Simulation summary

Sc3Al2GaN6 in Pmm2, no. 25 by vdW-DF2 -> mh* (harmonic average over directions) 0.467 m₀
NaMgFeF6 in P-31c, no. 163 by PBE+U -> volume per atom 12.1 Å3/atom